crystal, symmetry, functional, result
Ca4Ta6O19, "I23, No. 197", r2SCAN, electronic contribution to the dielectric constant from r2SCAN 4.11
HfZr5N3, Cmmm, r2SCAN+rVV10, calculated energy band gap 0.00 eV